Calculated properties

thermal ALD of Rh on Rh(111) from Rh(acac)(CO)2, then AlH3(N(CH3)3), doses: 10 Pa for 2 s then 100 Pa for 10 s, with 5 s purges, acac: acetylacetonate
functional: a mean-field microkinetic model on rev-vdW-DF2 (worse than guessing on published processes)
remark: this model missed its lab check; the model has no sink for the precursor's carbon, so any that stays limits growth; saturation is unsure, as dense layers rebuild the surface; by-products leave only because the model's crowding weakens their binding; the cycles deposit an excess of the co-reactant's metal, with solid RhAl favoured; the co-reactant alone keeps depositing its own metal
net number of Rh atoms deposited per unit area per cycle at 100 °C: 0.0098 atoms/nm²
net number of Rh atoms deposited per unit area per cycle at 200 °C: 0.023 atoms/nm²